Simulation summary

## TcLa2C2 (space group #62)
r2SCAN meta-GGA results
incompressibility: 91 GPa

## CoB (space group #62), reaction: uptake_S
the RPA on a reaction (on r2SCAN's orbitals) results
energy released on reaction with solid S (RPA): 0.70 eV per S atom

## MnAs (space group #166)
r2SCAN meta-GGA results
rigidity modulus: 42 GPa
Young's modulus of elasticity: 105 GPa

## Ni9Ge (space group #83)
GGA-PBEsol results
maximum magnetic moment on an individual atom: 0.50 μB
magnetisation μ_0M: 0.35 T
spin polarization ratio at the Fermi energy (absolute value): 67 %
energy advantage of parallel spin alignment over the best alternative arrangement: 7 meV per magnetic atom

## WAlO5 (space group #147)
r2SCAN+rVV10 results
formation energy per atom: -2.5 eV atom⁻¹

## NbRuGaO6 (space group #102)
r2SCAN meta-GGA results
maximum magnetic moment on an individual atom: 1.11 μB
magnetisation μ_0M: 0.00 T
energy advantage of parallel spin alignment over the best alternative arrangement: -15 meV per magnetic atom

## Nb4S5 (space group #160)
r2SCAN+rVV10 results
formation energy per atom: -1.2 eV atom⁻¹

## Ti7Mn8Ga (space group Pm-3m)
GGA-PBEsol results
atomic volume: 13 Å^3/atom